Within detailed balance with unit sticking on r2SCAN+rVV10//rev-vdW-DF2, CO adsorbed on Mo(321) (remark: the same calculation in rev-vdW-DF2 missed its lab check on binding energies) is found to have a log10 of the desorption rate constant in s⁻¹ (200 °C) of -9.3, a log10 of the desorption rate constant in s⁻¹ (300 °C) of -4.9 and a log10 of the desorption rate constant in s⁻¹ (400 °C) of -1.8.